formula  case  functional  remark  result
gaseous Fe(C4H6)(CO)3  name: (butadiene)tricarbonyliron  binary-encounter-Bethe (BEB) theory on Hartree-Fock orbitals with an ωB97M-V threshold  not checked against measurements; Hartree-Fock's electronic state may differ from DFT's  total electron impact ionisation cross-section at 8 eV 0.00318 Å²; total electron impact ionisation cross-section at 10 eV 0.361 Å²; total electron impact ionisation cross-section at 12 eV 0.933 Å²; total electron impact ionisation cross-section at 15 eV 2.07 Å²; total electron impact ionisation cross-section at 20 eV 4.90 Å²; total electron impact ionisation cross-section at 30 eV 10.8 Å²
O on N's site in a stack of monoclinic HfO2(001) between TiN(111) electrodes  interface 1, 0.8 Å from the electrode's outermost plane, site with 6 Ti neighbours, 6.3×10¹³ per cm²  DFT-HSE06  one site in one model; the defect moves or rebonds away from this site; far spins add noise; not checked against measurements  formation energy with the electron reservoir at the electrode Fermi level and O2 and N2 molecules as the atomic reservoirs -1.47 eV
clean Mo(110)  ordered monolayer of the carboxylic acid C13H26O2 (R-COOH → RCOO* + ½ H2, R = dodecyl), areal density 4.09 nm⁻², 2-molecule supercell  rev-vdW-DF2  not checked against measurements  WF of the uncoated surface 4.84 eV
gas-phase reaction VOF3 → VOF2 + F  -  a collision-limit estimate on ωB97M(2)//PBE0-D3(BJ)  not checked against measurements  log10 k∞ (s⁻¹), upper bound, 200 °C -36.8; log10 k∞ (s⁻¹), upper bound, 300 °C -27.3; log10 k∞ (s⁻¹), upper bound, 400 °C -20.6
the aqueous cleavage of the Si-Si bond of Si(OH)3-SiH3 (a cluster model of silicon) by HF2⁻  no further explicit waters, etchant at 1 mol/L, associative path  LC-ωPBE-D3(BJ)/SMD//B3LYP-D4  this method missed its lab check; the change with temperature is unreliable; B3LYP-D4 and ωB97M-V disagree, so the saddle may be misplaced; with so few waters the separated reactants lie too high, so the etchant seems too reactive  log10 of the pseudo-first-order Eyring rate constant per bond in s⁻¹ at 80 °C and 1 mol/L etchant 2.7
B1-phase Ga0.75Sc0.25N with Y occupying 12.5% of cation sites  zero stress, one Ga30Sc12Y6N48 special quasirandom structure (SQS)  DFT (LDA)  the same calculation in HSE06 missed its lab check  calculated VBM–CBM gap (counting any defect levels) 1.47 eV
the aqueous conversion of [RuF5(OH)]³⁻ (octahedral, doublet) to [RuF5(OH)]³⁻ (octahedral, quartet)  -  LC-ωPBE-D3(BJ)/SMD//B3LYP-D4 with no outer waters  not checked against measurements  standard Gibbs energy difference (products − reactants) at 25 °C 64.1 kJ mol⁻¹
elementary step SiBrI3* + * → SiBrI2* + I* on C54-TiSi2(111) with Si termination  -  harmonic transition-state theory on RPBE//rev-vdW-DF2  the reactant is unbound in this method, so this means little  log10 kf(200 °C) in s⁻¹ 10.1; log10 kf(300 °C) in s⁻¹ 10.6; log10 kf(400 °C) in s⁻¹ 10.9